Computed values

* gaseous GeOF2, name: difluorooxogermanium: r2SCAN-D4//ωB97X-D3(BJ) (remark: not checked against measurements) IP_ad 11.36 eV, E(neutral) − E(anion) with both at the neutral equilibrium geometry 1.14 eV, electron affinity E(optimized neutral) − E(optimized anion) 2.57 eV, vertical photodetachment energy of the anion 3.66 eV
* gas-phase dissociation InH2(OEt)⁺ → InH(OEt) + H⁺: ωB97M-V//ωB97X-D3(BJ) (remark: not checked against measurements) ΔE_diss(0 K) 7.83 eV
* zinc-blende boron nitride, Hᵢ-V_N pair, in its lowest form at each charge: HSE06 (remark: not checked against measurements) P_min (q = +1, E_F at VBM), lowest principal value of the elastic dipole tensor P_ij (P > 0 for expansion) 1.7 eV, middle principal elastic dipole moment at charge +1, Fermi level at VBM (sign convention: positive expands the crystal) 1.7 eV, largest eigenvalue of the defect force-dipole tensor at charge +1, with the Fermi level at the valence band edge (positive when the defect expands the lattice) 13.1 eV
* amorphous indium gallium oxide with an atomic In:Ga ratio of 1:1, Ga atom (bonded to 4 O; 3.05 Å from the defect) at interstitial H (charge -1; as H on metal; nearest metals Ga at 1.7 Å, Ga at 2.2 Å, In at 2.3 Å, In at 2.9 Å and Ga at 3.1 Å): HSE06 on r2SCAN geometries (remark: such values missed their lab check; a learned potential made the glass; usually not the lowest form at this charge; includes a lasting rearrangement of the glass) C_Q(⁷¹Ga) 12.4 MHz
* InGaZnO₄ (indium gallium zinc oxide) (P2/m, monoclinic), Fᵢ-Al_Ga pair, Ga and Zn ordered in rows, charge +2, spin 3/2, about C1 symmetry, nucleus: Al with 5 O at 1.82 to 1.96 Å and 1 F at 1.84 Å, part of the defect, 1.96 Å from the atom with the most spin: DD-PBE0 on HSE06 geometries ²⁷Al quadrupolar coupling constant 7.83 MHz, N↑ − N↓ in the atom's Voronoi cell -0.008 electrons
* bare Cu(111) surface, reaction SiH2I2 → SiHI2* + H*, 0.88 nm² cell: rev-vdW-DF2//r2SCAN+rVV10 (remark: r2SCAN+rVV10 missed its lab check on barriers; the adsorbed molecule has a nearly broken bond) activation energy from the adsorbed state 1.25 eV
* amorphous multicomponent oxide with In, Ga and Zn cations in a mole ratio of 3:2:1, O atom (bonded to 2 In and 1 Ga; to 2 In, 1 Ga and 1 Zn without the defect; 2.68 Å from the defect) at an O vacancy (charge +2; the missing O was bonded to 2 In and 1 Zn; nearest metals In at 2.3 Å, In at 2.6 Å, Zn at 2.8 Å, Ga at 2.9 Å and Ga at 3.4 Å): r²SCAN (remark: such values missed their lab check; a learned potential made the glass; the sign means little, as η is near 1) C_Q (e²qQ/h) of ¹⁷O -3.94 MHz, quadrupolar asymmetry parameter η_Q 0.92
* Ru (P63/mmc), free-standing 1.76 nm thick (11-20) film, 13 atomic layers, 300 K, current along [1-100]: PBEsol on rescaled r2SCAN geometries (remark: not checked against measurements; functionals differ widely on its moments) ballistic electrical conductance per unit width with a rigid -0.2 eV shift of the Fermi level 16.2 G₀/nm, ballistic electrical conductance per unit width with a rigid -0.1 eV shift of the Fermi level 16.3 G₀/nm, ballistic electrical conductance per unit width with a rigid +0.1 eV shift of the Fermi level 18.6 G₀/nm, ballistic electrical conductance per unit width with a rigid +0.2 eV shift of the Fermi level 19.1 G₀/nm
* the aqueous cleavage of the Si-O bond of SiF3-OGe(OH)3 (a cluster model of SiGe's oxide) by H3PO4, 3 further explicit waters, etchant at 1 mol/L, associative path: ωB97M-V/C-PCM//B3LYP-D4 (remark: this method missed its lab check; the change with temperature is unreliable) per-bond log10 TST rate (rate in s⁻¹) for 1 M etchant at T = 80 °C 4.6, per-bond log10 TST rate (rate in s⁻¹) for 1 M etchant at T = 160 °C 3.8
* α-phase AlF₃(112̄0), reaction Al* + 3 F* + 3 CH4(g) → Al vacancy + Al(CH3)3(g) + 3 HF(g) at a top Al atom (originally bonded to 5 F), 1.39 nm² cell: RPBE//r2SCAN+rVV10 (remark: r2SCAN+rVV10 missed its lab check on which materials etch) total reaction energy per atom removed 7.84 eV
* gas-phase dissociative electron attachment e⁻ + BMe2(NCO) → BMe2 + NCO⁻: r2SCAN-D4//ωB97X-D3(BJ) (remark: not checked against measurements) thermodynamic threshold (T = 0 K) 2.28 eV
* an isolated pair of neutral Ba and Pb atoms, lowest electronic state found: scalar-relativistic r2SCAN highest occupied one-electron energy level at an internuclear separation of 1.5 Å -3.65 eV, highest occupied one-electron energy level at an internuclear separation of 1.6 Å -3.57 eV, highest occupied one-electron energy level at an internuclear separation of 1.8 Å -3.40 eV, highest occupied one-electron energy level at an internuclear separation of 2 Å -3.23 eV, highest occupied one-electron energy level at an internuclear separation of 2.2 Å -3.06 eV, highest occupied one-electron energy level at an internuclear separation of 2.4 Å -2.91 eV
* gas-phase reaction [AlMe2(OMe)]2 → 2 AlMe2(OMe): a collision-limit estimate on PBE0-D3(BJ) (remark: not checked against measurements) upper-limit estimate of log10(k_∞ / s⁻¹) at T = 200 °C -6.4, upper-limit estimate of log10(k_∞ / s⁻¹) at T = 300 °C -1.8, upper-limit estimate of log10(k_∞ / s⁻¹) at T = 400 °C 1.4
* reaction Ti(N(CH3)2)2N* + H* → Ti(N(CH3)2)N* + HN(CH3)2* on N/Ti-terminated TiN(100): rev-vdW-DF2 (remark: this method puts whole depositions too far uphill) reaction energy relative to isolated adsorbed species, without coadsorbate interactions 0.91 eV
* dissociative electron ionisation of an isolated ZrHCl molecule into ZrH⁺, atomic chlorine and 2 outgoing electrons: PBE0-D3(BJ)//ωB97X-D3(BJ) (remark: not checked against measurements) thermodynamic threshold (T = 0 K) 11.81 eV
* cubic diamond (carbon), H_C, neutral, 1 unpaired electron, H relaxed off the site, 1e20 defects/cm³: r2SCAN + T-matrix and Boltzmann transport (remark: this method missed its lab check; leaves out scattering by the defect's spin or reorientation) LTC at 300 K with the defect modelled solely by its mass difference ΔM 1660 W/mK, lattice thermal conductivity κ_L at 300 K including only the force-constant perturbation of the defect 635 W/mK
* amorphous multicomponent oxide with In, Ga and Zn cations in a mole ratio of 4:2:3, Zn atom (bonded to 4 O; 3.99 Å from the defect) at an O vacancy (charge 0; the missing O was bonded to 1 In, 1 Ga and 1 Zn; nearest metals Ga at 1.6 Å, Zn at 1.7 Å, In at 2.3 Å, In at 3.0 Å and Zn at 3.1 Å): HSE06 on r2SCAN geometries (remark: such values missed their lab check; a learned potential made the glass) C_Q(⁶⁷Zn) 16.2 MHz
* Mo (molybdenum) (Im3̄m, cubic), isolated 2.28 nm thick (111) slab, 25 atomic layers, 300 K, current along [10-1]: PBEsol + non-self-consistent spin-orbit coupling on rescaled r2SCAN geometries (remark: not checked against measurements) width-normalised Sharvin conductance G_Sh/W 14.7 G₀/nm, ballistic electrical conductance divided by cross-section area 0.505 ×10¹⁵ S/m², ratio of ballistic conductance per cross-sectional area to that of the bulk 0.413, conductivity relative to bulk at the same constant relaxation time 0.151
* non-crystalline Ga₂O₃, Ga atom (bonded to 4 O at 1.82 to 1.91 Å) (the lower in coupling of 2 such), defect-free, quenched sample 2: r2SCAN with semicore states (remark: such values missed their lab check; a learned potential made the glass) C_Q(⁷¹Ga) 13.9 MHz
* As_2O≡Ga• centre near the interface of Al₂O₃ on Ga-terminated GaAs(001), 0.5 Å into the GaAs from interface 2, the lower cation-terminated (001) face of GaAs against Al2O3, total charge 0, reaction: Ga• + NH3 → Ga-NH2 + H: HISS (remark: one path at one site in one model; the released atom ends up bonded, not free; not checked against measurements) reverse activation energy 0.56 eV
* amorphous multicomponent oxide with In, Ga and Zn cations in a mole ratio of 2:1:1, In atom (bonded to 5 O; 3.41 Å from the defect) at interstitial H (charge -1; as H on metal; nearest metals In at 1.7 Å, Zn at 2.3 Å, Ga at 3.0 Å, In at 3.4 Å and In at 3.4 Å): HSE06 on r2SCAN geometries (remark: such values missed their lab check, which had only other elements; a learned potential made the glass; usually not the lowest form at this charge; the sign means little, as η is near 1) quadrupole coupling constant C_Q of ¹¹⁵In -98 MHz
* gaseous SiH3(SH), name: (sulfanyl)silane: ωB97M-V//ωB97X-D3(BJ) ΔE_relax (cation, neutral geometry → cation geometry) -0.26 eV
* AlN (P63mc), slip by 1/3[-1-123] on (11-22), between atomic planes 1.01 Å apart: PBEsol on r2SCAN geometries (remark: not checked against measurements) γ_usf, relaxed parallel as well as perpendicular to the slip plane 3606 mJ/m²
* amorphous In-Ga-Zn oxide (In:Ga:Zn = 3:1:2), Zn atom (bonded to 4 O; 3.71 Å from the defect) at an O vacancy holding one H (charge +1; as H on metal; the missing O was bonded to 1 In, 1 Ga and 2 Zn; nearest metals Ga at 1.7 Å, In at 2.2 Å, Zn at 2.9 Å, Zn at 3.0 Å and Zn at 3.0 Å): r²SCAN (remark: not checked against measurements; a learned potential made the glass; includes a lasting rearrangement of the glass; without the cell's charged background, about 0.2 eV higher per unit of positive charge; with the core hole its sign may differ) initial-state Zn 1s core-level shift (CLS) from the mean Zn binding energy in the defect-free film 0.35 eV, initial-state zinc 1s core-electron binding energy minus that of the same atom without the defect 0.05 eV
* CH3NH2 adsorbed on Si-terminated PtSi(011) (axes b < a < c): rev-vdW-DF2 (remark: this method missed its lab check on binding energies) ΔG of adsorption at 200 °C and a pressure of 10 Pa, harmonic adsorbate model -0.22 eV, ΔG of adsorption at 300 °C and a pressure of 10 Pa, harmonic adsorbate model 0.02 eV, ΔG of adsorption at 400 °C and a pressure of 10 Pa, harmonic adsorbate model 0.27 eV
* Si₃N₄ on the polar planes of Al₀.₂₅Ga₀.₇₅N, N atom (bonded to 1 H at 1.02 Å, 2 Si at 1.82 Å and 1 Ga at 2.01 Å; bonded to the added H; 1.2 Å into the amorphous Si3N4 from the interface at the metal face (0001) of Al0.25Ga0.75N) at interstitial H (charge +1; 1.5 Å into the amorphous Si3N4 from the interface at the metal face (0001) of Al0.25Ga0.75N) in a stack: HSE06 (remark: one small model of the interface) ground-state IAO charge of N -0.90 e
* hydrogenated amorphous silicon carbide (a-SiC:H, 42 at.% H, Si₄₀C₄₄H₆₀ cell), reaction Si-C + HF → Si-F + H-C of one molecule with one Si-C bond, at one 1.9 Å bond picked for a low transition state, with the attacked Si bonded to 4 C, and the leaving C to 4 Si at angles of 84°, 104° and 136° to the bond: r2SCAN+rVV10 (remark: not checked against measurements; the glass is a bond-switching model) E(pre-reaction complex) − E(empty glass) − E(free molecule) -0.50 eV
* ion-pair production in the gas phase (e + PtCl₂(CO) → CO⁺ + PtCl₂⁻ + e): B2GP-PLYP-D3(BJ)//ωB97X-D3(BJ) (remark: not checked against measurements) thermodynamic threshold (T = 0 K) 12.26 eV
* gas-phase ion-pair formation e⁻ + SnH2(thf) → SnH2⁻ + THF⁺ + e⁻, thf: tetrahydrofuran: PBE0-D3(BJ)//ωB97X-D3(BJ) (remark: not checked against measurements) thermodynamic threshold (T = 0 K) 8.52 eV
* polar orthorhombic (Pca21) Hf0.5Zr0.5O2 with Ga on 6.25% of the cation sites and compensating vacancies on 1.56% of the O sites, (111) film at +1% biaxial strain, one quasi-random Hf15Zr15Ga2O63 cell: GGA-PBEsol (remark: not checked against measurements) calculated energy gap (counting any defect levels) 3.53 eV
* 4H-carborundum, O_C, 4H polytype, hexagonal (h) C site, charge +1, 1 unpaired electron, no free-carrier scattering, 1e20 defects/cm³, averaged over directions: PBEsol (partly with r2SCAN force constants) + T-matrix and Boltzmann transport (remark: the same calculation in r2SCAN missed its lab check on dopants that give free carriers; the defect's scattering is probably a little low; leaves out scattering by the defect's spin or reorientation; from a small supercell, whose images affect the defect strongly) LTC at 300 K with a 20 nm boundary MFP 24.3 W/mK, LTC at 300 K with a 100 nm boundary MFP 50.0 W/mK, LTC at 300 K with a 1000 nm boundary MFP 88.0 W/mK
* lanthanum-doped wurtzite GaN (8.33% of cation sites), stress-free, one quasi-random Ga44La4N48 cell, uniform polarization reversal through the layered hexagonal structure: LDA (remark: not checked against measurements) ΔE_sw (switching barrier) 424.6 meV per formula unit, energy of the switched state referenced to the as-built state, dopants staying on the same sites 1.2 meV per formula unit, spontaneous polarisation along c, taken as half the switched charge 128.6 μC/cm2